First-principles data

Task: estimate the r2SCAN+rVV10 with HSE06 band edges result for Fm-3m Au(110) on Fm-3m Ba2MgWO6(110), fit 3 (remark: this method failed a lab check: a barrier's change between two metals on one substrate).
Answer: E_c − E_F at the interface 1.72 eV and E_F − E_v at the interface 2.56 eV

Q: What does r2SCAN+rVV10 with HSE06 band edges give for CsCl-type NdHg(100) deposited on trigonal CaCd2As2(0001), coincidence cell 2 (remark: this method failed a lab check: a barrier's change between two metals on one substrate; 4f levels left out)?
A: The E_c − E_F at the interface is 0.00666 eV and the E_F − E_v at the interface is 0.899 eV.

Task: estimate the r2SCAN+rVV10 with HSE06 band edges result for the corundum-structured alumina(0001)–Pt3Sn(111) interface.
Answer: E_c − E_F at the interface 5.14 eV

Task: estimate the r2SCAN+rVV10 with HSE06 band edges result for the SrO-terminated strontium titanate (001)–CuPd(110) interface.
Answer: E_c − E_F at the interface 1.47 eV

Task: estimate the r2SCAN+rVV10 with HSE06 band edges result for I4/mcm Zr2Si(001) on Fm-3m MgO(100) (remark: this method failed a lab check: a barrier's change between two metals on one substrate).
Answer: E_c − E_F at the interface 1.92 eV and E_F − E_v at the interface 4.77 eV

Task: estimate the r2SCAN with HSE06 band edges result for a magnesium/aluminum phosphide (110) Schottky junction (remark: this method failed a lab check: a barrier's change between two contacts on one III–V crystal; this method failed a lab check: a barrier's change between two nitrides or other such compounds on Si or Ge).
Answer: E_c − E_F at the interface 0.803 eV and E_F − E_v at the interface 1.45 eV

Experiment gives Pt on HfO2 a Schottky barrier for electrons of 3.3 eV (film, from band gap minus valence band offset, XPS) and a Schottky barrier for holes of 2.8 eV (film, valence band top relative to Pt Fermi level, XPS).
Q: What does r2SCAN+rVV10 with HSE06 band edges give for fcc platinum(100) deposited on monoclinic hafnium oxide (10-1) (remark: this method failed a lab check: a barrier's change between two metals on one substrate)?
A: The E_c − E_F at the interface is 3.04 eV and the E_F − E_v at the interface is 2.62 eV.

Q: What does r2SCAN+rVV10 with HSE06 band edges give for fcc platinum(110) deposited on orthorhombic scandium(III) telluride (001) (remark: this method failed a lab check: a barrier's change between two metals on one substrate)?
A: The E_c − E_F at the interface is 0.286 eV and the E_F − E_v at the interface is 0.0425 eV.